Calculated properties

Q: What does r²SCAN+rVV10 give for a surface O atom (bonded to H and Zn, and to In of the adsorbate; 0.4 Å above the adsorbate-free surface's top heavy atom) beside the adsorbed product of the step O-H* + O-InMe2* → (O)2InMe* + CH4 (earlier: InMe3 binds at O-H and loses Me as CH4) on hydroxylated wurtzite ZnO(0001) (5.6 bridging OH/nm²) (adsorbed at a surface density of 0.92 × 10¹⁴ per cm²) (remark: the slab has an unscreened polarization field; the product may have lower forms)?
A: The oxygen–hydrogen bond length is 0.96 Å, the oxygen–zinc bond length is 2.20 Å and the O–In bond length to the adsorbate is 2.18 Å.

Task: estimate the r²SCAN+rVV10 result for an O atom (bonded to H and C, and to Ru of the surface) of intact adsorbed tBuOH on pristine Ru(0001) (adsorbed at a surface density of 0.99 × 10¹⁴ per cm²).
Answer: oxygen–hydrogen bond length 0.97 Å, oxygen–carbon bond length 1.47 Å, oxygen–ruthenium bond distance to the surface 2.24 Å and z − z(top heavy atom of the adsorbate-free surface) 2.3 Å

Task: estimate the r²SCAN+rVV10 result for a surface O atom (bonded to H and 2 Zr, and to Zr of the adsorbate; level with the adsorbate-free surface's top heavy atom) beside the adsorbed product of the step O-H* + ZrCp(NMe2)3 → O-Zr(C5H5)(NMe2)2* + HNMe2 on OH-terminated m-ZrO$_{2}$(001) (7.5 bridging OH nm⁻²) (adsorbed at a surface density of 0.93 × 10¹⁴ per cm²) (remark: the product may have lower forms).
Answer: oxygen–hydrogen bond length 0.96 Å, minimum bond distance r$_{min}$(O–Zr) 2.19 Å, maximum O–Zr bond length 2.34 Å and O–Zr bond length to the adsorbate 2.22 Å

Q: What does r²SCAN+rVV10 give for a surface O atom (bonded to H, and to Si of the adsorbate; accepting an H bond from O; 0.4 Å above the adsorbate-free surface's top heavy atom) beside reacted Si2H6 (split into H3OSi (with OH from the slab, on Ge) and H4Si (with no bond to the surface)) on Ge(100)-2×1 surface saturated with H–Ge–Ge–OH dimers, all oriented the same way within a row (adsorbed at a surface density of 0.78 × 10¹⁴ per cm²) (remark: other products may be lower)?
A: The oxygen–hydrogen bond length is 0.96 Å, the O–Si bond length to the adsorbate is 1.67 Å and the acceptor···H separation in the H bond accepted from O–H is 1.94 Å.

Task: estimate the r²SCAN+rVV10 result for an O atom (in C2H6GaO; bonded to H and Ga; accepting an H bond from O) of the adsorbed product of the step O-GaEt2* + H2O → O-GaEt(OH)* + C2H6 (earlier: GaEt3 binds at O-H and loses Et as C2H6) on hydroxylated bixbyite In$_{2}$O$_{3}$(111) substrate with 3.4 × 10¹⁴ bridging OH groups/cm² (adsorbed at a surface density of 0.56 × 10¹⁴ per cm²) (remark: the product may have lower forms).
Answer: oxygen–hydrogen bond length 0.96 Å, oxygen–gallium bond length 1.86 Å, acceptor···H separation in the H bond accepted from O–H 1.76 Å and z − z(top heavy atom of the adsorbate-free surface) 1.8 Å

Task: estimate the r²SCAN+rVV10 result for an O atom (in OH; bonded to H, and to Hf of the surface; accepting an H bond from O) of reacted H2O (split into OH (on Hf) and H (on O)) on bare non-crystalline HfO$_{2}$ (adsorbed at a surface density of 0.84 × 10¹⁴ per cm²) (remark: one small patch, and a learned potential made the glass; other products may be lower).
Answer: oxygen–hydrogen bond length 0.96 Å, oxygen–hafnium bond distance to the surface 2.02 Å, acceptor···H separation in the H bond accepted from O–H 1.62 Å and z − z(top heavy atom of the adsorbate-free surface) 0.1 Å